Calculated properties

Task: estimate the DFT (r2SCAN) result for Co₀.₈₃Zr₀.₁₇ amorphous alloy (remark: a learned potential made the glass).
Answer: density 8.392 g/cm³, mean number of nearest neighbours 12.4, average bond length 2.623 Å and formation energy per atom (E_form) -0.0193 eV atom⁻¹

Q: What does r2SCAN+rVV10 give for amorphous In41Ga32Zn27 oxide (remark: a learned potential made the glass)?
A: The density is 6.033 g/cm³, the Young's modulus is 102 GPa, the ⟨CN_cation⟩ is 4.91, the average bond length is 2.039 Å and the formation energy per atom (E_form) is -1.80 eV atom⁻¹.

Q: What does r2SCAN+rVV10 give for amorphous Hf62Zr20Si18 oxide (remark: a learned potential made the glass)?
A: The density is 7.344 g/cm³, the Young's modulus is 120 GPa, the ⟨CN_cation⟩ is 5.94, the average bond length is 2.053 Å and the formation energy per atom (E_form) is -3.57 eV atom⁻¹.

Task: estimate the r2SCAN+rVV10 result for a-Ge₀.₁₁Se₀.₈₉ (remark: a learned potential made the glass).
Answer: density 4.193 g/cm³, Young's modulus 11.1 GPa, mean number of nearest neighbours 2.22, average bond length 2.368 Å and formation energy per atom (E_form) -0.0102 eV atom⁻¹

Q: What does r2SCAN+rVV10 give for amorphous Ti48Al40Hf12 oxide (remark: a learned potential made the glass)?
A: The density is 4.413 g/cm³, the Young's modulus is 135 GPa, the ⟨CN_cation⟩ is 5.32, the average bond length is 1.918 Å and the formation energy per atom (E_form) is -3.32 eV atom⁻¹.

Task: estimate the r2SCAN+rVV10 result for a-Hf₀.₅₇Si₀.₃₄Al₀.₀₉O₁.₉₅₅ (remark: a learned potential made the glass).
Answer: density 6.332 g/cm³, Young's modulus 113 GPa, ⟨CN_cation⟩ 5.25, average bond length 1.958 Å and formation energy per atom (E_form) -3.39 eV atom⁻¹

Q: What does r2SCAN+rVV10 give for amorphous Hf67Zr21Ta12 oxide (remark: a learned potential made the glass)?
A: The density is 8.536 g/cm³, the Young's modulus is 140 GPa, the ⟨CN_cation⟩ is 6.45, the average bond length is 2.099 Å and the formation energy per atom (E_form) is -3.62 eV atom⁻¹.

Q: What does r2SCAN+rVV10 give for a-Ge₀.₄₃Te₀.₁₇S₀.₄ (remark: a learned potential made the glass)?
A: The density is 4.032 g/cm³, the Young's modulus is 26.4 GPa, the mean number of nearest neighbours is 2.84, the average bond length is 2.405 Å and the formation energy per atom (E_form) is -0.136 eV atom⁻¹.

Q: What does a learned potential give for a-As₀.₄₁Te₀.₃₉₅Se₀.₁₉₅?
A: The density is 5.015 g/cm³, the atomic density is 31.29 atoms/nm³ and the mean number of nearest neighbours per atom is 2.48.

Task: estimate the r2SCAN+rVV10 result for a-Si₀.₈₃Mg₀.₁₇O₁.₈₃ (remark: a learned potential made the glass).
Answer: density 2.357 g/cm³, Young's modulus 71.1 GPa, ⟨CN_cation⟩ 4.09, average bond length 1.697 Å and formation energy per atom (E_form) -2.96 eV atom⁻¹

Q: What does r2SCAN+rVV10 give for amorphous Si45B36Al19 oxynitride with 45% N (remark: a learned potential made the glass)?
A: The density is 2.596 g/cm³, the Young's modulus is 130 GPa, the ⟨CN_cation⟩ is 3.68, the average bond length is 1.636 Å and the formation energy per atom (E_form) is -1.95 eV atom⁻¹.

Task: estimate the r2SCAN+rVV10 result for a-Nb₀.₇₈La₀.₂₂O₂.₂₈ (remark: a learned potential made the glass).
Answer: density 4.943 g/cm³, Young's modulus 82.4 GPa, ⟨CN_cation⟩ 6.17, average bond length 2.122 Å and formation energy per atom (E_form) -3.08 eV atom⁻¹

Task: estimate the r2SCAN+rVV10 result for a-Ta₀.₇₃Al₀.₂₇O₂.₂₃ (remark: a learned potential made the glass).
Answer: density 6.726 g/cm³, Young's modulus 93.2 GPa, ⟨CN_cation⟩ 5.29, average bond length 1.915 Å and formation energy per atom (E_form) -3.05 eV atom⁻¹

Task: estimate the r2SCAN+rVV10 result for a-Hf₀.₆₄Ti₀.₃₆O₂ (remark: a learned potential made the glass).
Answer: density 7.602 g/cm³, Young's modulus 155 GPa, ⟨CN_cation⟩ 6.28, average bond length 2.062 Å and formation energy per atom (E_form) -3.58 eV atom⁻¹

Q: What does r2SCAN+rVV10 give for a-Al₀.₉₁Ta₀.₀₉O₁.₅₉ (remark: a learned potential made the glass)?
A: The density is 3.929 g/cm³, the Young's modulus is 157 GPa, the ⟨CN_cation⟩ is 4.78, the average bond length is 1.835 Å and the formation energy per atom (E_form) is -3.20 eV atom⁻¹.

Q: What does a learned potential give for a-Ga₀.₀₆As₀.₂₄Te₀.₇?
A: The density is 5.487 g/cm³, the atomic density is 29.64 atoms/nm³ and the mean number of nearest neighbours per atom is 2.571.

Q: What does r2SCAN+rVV10 give for a-Al₀.₆₅La₀.₃₅O₁.₅ (remark: a learned potential made the glass)?
A: The density is 4.607 g/cm³, the Young's modulus is 111 GPa, the ⟨CN_cation⟩ is 5.40, the average bond length is 2.143 Å and the formation energy per atom (E_form) is -3.44 eV atom⁻¹.

Task: estimate the r2SCAN+rVV10 result for a-Ga₀.₃Sb₀.₁₁Se₀.₅₉ (remark: a learned potential made the glass).
Answer: density 4.897 g/cm³, Young's modulus 30.8 GPa, mean number of nearest neighbours 3.07, average bond length 2.499 Å and formation energy per atom (E_form) -0.493 eV atom⁻¹

Q: What does r2SCAN+rVV10 give for a-In₀.₁₇As₀.₂₆Se₀.₅₇ (remark: a learned potential made the glass)?
A: The density is 4.969 g/cm³, the Young's modulus is 22.8 GPa, the mean number of nearest neighbours is 3.06, the average bond length is 2.589 Å and the formation energy per atom (E_form) is -0.256 eV atom⁻¹.

Q: What does r2SCAN+rVV10 give for a-AlBOxNy (Al:B = 57:43, O:N = 73:27) (remark: a learned potential made the glass)?
A: The density is 2.696 g/cm³, the Young's modulus is 133 GPa, the ⟨CN_cation⟩ is 3.84, the average bond length is 1.695 Å and the formation energy per atom (E_form) is -2.39 eV atom⁻¹.

Q: What does r2SCAN+rVV10 give for amorphous 61ZrO2-22Ta2O5-17.1HfO2 (mol%) (remark: a learned potential made the glass)?
A: The density is 6.946 g/cm³, the Young's modulus is 117 GPa, the ⟨CN_cation⟩ is 6.22, the average bond length is 2.074 Å and the formation energy per atom (E_form) is -3.42 eV atom⁻¹.

Task: estimate the DFT (r2SCAN) result for amorphous Co45B22Fe18Sc15 (remark: a learned potential made the glass).
Answer: density 6.675 g/cm³, mean number of nearest neighbours 11.9, average bond length 2.512 Å and formation energy per atom (E_form) -0.120 eV atom⁻¹

Q: What does r2SCAN+rVV10 give for a-Ta₀.₅Hf₀.₂₂Ti₀.₁₈Y₀.₁O₂.₂ (remark: a learned potential made the glass)?
A: The density is 7.296 g/cm³, the Young's modulus is 106 GPa, the ⟨CN_cation⟩ is 5.99, the average bond length is 2.036 Å and the formation energy per atom (E_form) is -3.29 eV atom⁻¹.

Q: What does r2SCAN+rVV10 give for a-As₀.₂₆Te₀.₂₉Se₀.₄₅ (remark: a learned potential made the glass)?
A: The density is 4.862 g/cm³, the Young's modulus is 15.6 GPa, the mean number of nearest neighbours is 2.31, the average bond length is 2.535 Å and the formation energy per atom (E_form) is 0.0265 eV atom⁻¹.